hybrid DFT (HSE06) run on O3 Sr1 Ti1 [Imma], substitutional N impurity at the O site (N_O) (5-fold site), 4.17% N doping (remark: doubtful) finished: calculated max. energy gap near E_F = 1.751 eV; vs expt.: undoped O3 Sr1 Ti1 (cubic perovskite, Pm-3m): band gap = 3.2 eV
hybrid DFT (HSE06) run on O8 Si1 Sn6 [I-4m2], substitutional Pt impurity at the Sn site (Pt_Sn), sublattice concentration 1/12 (remark: doubtful) finished: calculated max. energy gap near E_F = 0.775 eV
hybrid DFT (HSE06) run on O7 Sn2 Sr3 [Cmcm] finished: calculated max. energy gap near E_F = 4.138 eV, calculated energy gap between occupied and unoccupied states = 4.138 eV
HISS run on scheelite-type ZrGeO4, substitutional Zn impurity at the Ge site (Zn_Ge), sublattice concentration 1/4 (remark: doubtful: the cell isn't fully relaxed) finished: calculated max. energy gap near E_F = 3.438 eV, calculated energy gap between occupied and unoccupied states = 2.703 eV, M_tot per cell = 2 μB, largest local magnetic moment (spin contribution) = 0.786 μB
M06-2X run on tetragonal Mg2TiO4, substitutional Fe impurity at the Ti site (Fe_Ti), sublattice concentration 1/4 (remark: doubtful) finished: calculated max. energy gap near E_F = 5.727 eV
DFT (PBEsol) run on Rb2KNbO4 [I-42m], neutral O interstitial, 32-atom cell finished: calculated max. energy gap near E_F = 3.203 eV, calculated energy gap between occupied and unoccupied states = 3.203 eV
DFT (PBEsol) run on Cu2ZrS3, sheet finished: calculated max. energy gap near E_F = 0.552 eV, calculated energy gap between occupied and unoccupied states = 0.552 eV
DSH run on orthorhombic SiS2, substitutional Bi impurity at the Si site (Bi_Si), sublattice concentration 1/16 finished: calculated max. energy gap near E_F = 2.364 eV, calculated energy gap between occupied and unoccupied states = 2.114 eV, M_tot per cell = 1 μB, largest local magnetic moment (spin contribution) = 0.311 μB
PBEsol+U run on KCr3O8 [P-1], neutral Cr vacancy (4-fold site), 36-atom cell (remark: doubtful) finished: calculated max. energy gap near E_F = 0.325 eV, calculated energy gap between occupied and unoccupied states = 0.268 eV
hybrid DFT (HSE06) run on Ba2 S3 Se1 Ti1 [Immm] finished: calculated max. energy gap near E_F = 0.458 eV, calculated energy gap between occupied and unoccupied states = 0.458 eV
hybrid DFT (HSE06) run on chalcopyrite CdSiAs2 finished: calculated max. energy gap near E_F = 1.422 eV, calculated energy gap between occupied and unoccupied states = 1.422 eV; vs expt.: band gap = 1.55 eV (chalcopyrite, 298 K, direct)
hybrid DFT (HSE06) run on ordered Hg0.375Zn0.625S [Pm], neutral S vacancy (V_S) (site 7 of 8), 32-atom simulation cell finished: calculated max. energy gap near E_F = 2.093 eV, calculated energy gap between occupied and unoccupied states = 2.093 eV
hybrid DFT (HSE06) run on As4 Be1 Cd1 Ge2 [I-4], substitutional In impurity at the Cd site (In_Cd), sublattice concentration 1/5 finished: calculated max. energy gap near E_F = 0.939 eV, calculated energy gap between occupied and unoccupied states = 0.000 eV
DFT (r2SCAN) run on α-B [R-3m], substitutional Be (Be_B) (6-fold site), sublattice concentration 1/48 finished: calculated max. energy gap near E_F = 0.874 eV, calculated energy gap between occupied and unoccupied states = 0.190 eV; vs expt.: undoped B (phase not stated): band gap = 1.55 eV (298 K)
DD-r2SCANH run on C1 F1 K1 Mn1 O3 [P-6c2] (remark: not the ground state) finished: calculated max. energy gap near E_F = 6.980 eV, calculated energy gap between occupied and unoccupied states = 6.980 eV, largest local magnetic moment (spin contribution) = 4.476 μB
hybrid DFT (HSE06) run on Al1 Ga5 P5 Sb1 [Pmm2], neutral Ga on the P site (Ga_P) (site 2 of 5), 24-atom simulation cell (remark: doubtful) finished: calculated max. energy gap near E_F = 1.090 eV, M_tot per cell = 0.000 μB